Computed values

Compound & Space group & Theory & Result & observed \\
\hline
Rb4NiO3 & Cc & r2SCAN & calculated smallest valence-to-conduction band separation at the same k-point 1.11 eV & - \\
PdClF & #7 & HSE06 & calculated smallest valence-to-conduction band separation at the same k-point 2.58 eV & - \\
AuCl & #141 & HSE06 & calculated smallest valence-to-conduction band separation at the same k-point 3.26 eV; calculated density 6.70 g/cm3; signed distance to the hull of all other phases (positive above) -59 meV per atom & density = 7.8 g/cm³ (293 K, pycnometry) \\
Cs2SiF6 & #225 & HSE06 & calculated smallest valence-to-conduction band separation at the same k-point 9.32 eV & - \\
RbKPd2F6 & #51 & r2SCAN & calculated smallest valence-to-conduction band separation at the same k-point 2.13 eV & - \\
RbCu2P & #227 & HSEsol & calculated smallest valence-to-conduction band separation at the same k-point 2.30 eV; calculated density 3.35 g/cm3; signed distance to the hull of all other phases (positive above) 149 meV per atom & - \\
LuO(OH) & #62 & r2SCAN & calculated smallest valence-to-conduction band separation at the same k-point 5.63 eV & - \\
Na2LiAs & #194 & r2SCANh & calculated smallest valence-to-conduction band separation at the same k-point 1.45 eV; calculated density 2.48 g/cm3 & - \\